We ran harmonic transition-state theory on r2SCAN+rVV10//rev-vdW-DF2 on Al(CH$_3$)$_3$(ads) → Al(CH$_3$)$_2$(ads) + CH$_3$(ads) on mixed-terminated (Al/Sc) Al$_3$Sc(111) (remark: the same calculation in rev-vdW-DF2 missed its lab check on barriers) and found that its log10 of the rate constant of the forward reaction in s⁻¹ at 200 °C is 10.3, its log10 of the rate constant of the forward reaction in s⁻¹ at 300 °C is 10.6, its log10 of the rate constant of the forward reaction in s⁻¹ at 400 °C is 10.8, its log10 of the reverse rate coefficient in s⁻¹ per surface site at 300 °C, for unit coverages of the reacting species is 7.3 and its base-10 logarithm of the reactive sticking coefficient at 300 °C is 0.0.
We ran r2SCAN+rVV10 on the etch step (*O)3SiF + HF(g) → (*O)2SiF2 + *OH (HF breaking the Si-O back bond, with a neighbouring group of the surface as the proton's relay) on amorphous SiO2 with 4.1 OH per nm² (at a site where one Si atom starts bonded to F at 1.59, O at 1.60, O at 1.63, O at 1.63 Å, 1.45 nm² cell) (remark: not checked against measurements; one patch of a glass that a learned potential made; one site of one small amorphous model; the reference surface relaxed to a lower form; the surface is metastable, as it has a lower form) and found that its initial-state adsorption energy E$_{ads}$ (negative values indicate binding) is -0.69 eV, its energy of the product relative to the separated reactants is -1.50 eV and its reaction energy relative to the separated reactants, at the most favorable site found is -1.66 eV.
We ran DFT-LDA on the antipolar Pbca phase of HfO$_2$ with 3.12% of the cations replaced by La, another 3.12% by Gd and 1.56% of the O atoms removed for charge compensation (stress-free, Hf$_{30}$LaGdO$_{63}$ SQS supercell, one configuration) (remark: not checked against measurements) and found that its ΔE vs. Pca2_1 is -16.3 meV per formula unit.
When the gas-phase dissociation RhCp(CO)(PH3)⁻ → Rh(CO)(PH3)⁻ + Cp is calculated with ωB97M-V//ωB97X-D3(BJ) (remark: not checked against measurements), the reaction energy for dissociation at 0 K is 2.56 eV.
We ran ωB97M-V//ωB97X-D3(BJ) on the gas-phase dissociative electron attachment e⁻ + SnMe3(OiPr) → SnMe3⁻ + OiPr (remark: not checked against measurements) and found that its thermodynamic threshold (T = 0 K) is 2.01 eV.
We ran DFT (r2SCAN) on an H atom (nearest O at 0.994 and 2.52 Å; its O has Ga at 1.86 Å (which has 5 O), In at 2.14 Å (5 O)) at interstitial H (charge 0; as a hydroxyl; nearest metals Ga at 2.1 Å, Ga at 2.4 Å, In at 2.7 Å, Ga at 2.7 Å and Ga at 3.3 Å) in amorphous In-Ga oxide (In:Ga = 1:5) (remark: a learned potential made the glass; this form is never the stable one in HSE06) and found that its integrated s spin density within the atom's PAW sphere is -0.002 electrons.
We ran r2SCAN-D4/SMD//B3LYP-D4 on the aqueous cleavage of the Si-O bond of SiF3-OSi(OSiH3)3 (a cluster model of SiO2) by acid hydrolysis with H3O⁺ (3 further explicit waters, etchant at 1 mol/L, associative path) (remark: this method missed its lab check; the change with temperature is unreliable; probably too high, as the hydronium must stay beside the bond) and found that its decadic logarithm of the Eyring–Polanyi rate per bond in s⁻¹ at 80 °C with etchant at 1 mol dm⁻³ is 1.5 and its decadic logarithm of the Eyring–Polanyi rate per bond in s⁻¹ at 160 °C with etchant at 1 mol dm⁻³ is 1.4.
We ran ωB97M-V//r2SCAN+rVV10 on dichlorobis(cyclopentadienyl)hafnium adsorbed on a full inhibitor layer of acetic acid (bound by AcOH + OH* → C2H3O2* + H2O; 6.7 per nm²) on amorphous HfO2 with 6.7 OH per nm² (1.19 nm² cell) (remark: not checked against measurements; one patch of a glass that a learned potential made) and found that its molecular adsorption energy (negative if bound) is -1.06 eV.
We ran PBE0-D3(BJ) on gaseous Hf(NMe2)3(OtBu) and found that its μ is 0.62 D, its highest occupied molecular orbital (HOMO) energy is -5.82 eV, its calculated frontier orbital energy gap is 5.50 eV, its E$_{ZPE}$ is 968.2 kJ mol⁻¹, its standard absolute molar entropy, 298 K is 685 J/(mol K) and its strongest IR band position (harmonic) is 2963 cm^-1.
We ran r2SCAN+rVV10 on polar orthorhombic (Pca21) Hf0.5Zr0.5O2 with Sc on 6.25% of the cation sites and compensating vacancies on 1.56% of the O sites ((111) film at 0% biaxial strain, one quasi-random Hf15Zr15Sc2O63 cell, uniform polarization reversal with the polar and spacer layers swapping roles) (remark: not checked against measurements) and found that its transition-state energy for polarization switching, relative to the initial polar state is 53.2 meV per formula unit, its reaction energy of polarization switching, E$_{final}$ − E$_{initial}$, without dopant rearrangement is 12.7 meV per formula unit, its P$_s$ along c (ΔP/2) is 50.1 μC/cm² and its spontaneous polarization along the film normal is 29.1 μC/cm².
When substitutional Ta on one Si site 0.6 Å below the Si-terminated C54-TiSi$_2$(111) surface (axes chosen so that a < b < c) is calculated with RPBE on rescaled rev-vdW-DF2 geometries (remark: the same calculation in rev-vdW-DF2 missed its lab check on pure metals; the clean surface is partly reconstructed), the substitution energy E$_{sub}$ (Ta on the Si site, elemental solid reference states) is 2.23 eV and the segregation energy E$_{seg}$ with respect to the same type of site at a depth of 4.4 Å (negative if this site is favoured) is 0.74 eV.
We ran r2SCAN+rVV10//rev-vdW-DF2 on the reaction CoCp2* → Co(Cp)* + (Cp)* on Al/Co-terminated CoAl(110) (remark: the same calculation in rev-vdW-DF2 missed its lab check; the program warned about an electronic state; the saddle has no imaginary mode on a rigid slab; the energy of spin polarization is rev-vdW-DF2's; DFT didn't follow the whole path; the slab's lower magnetic state isn't used) and found that its activation energy from the adsorbed reactant is 0.97 eV.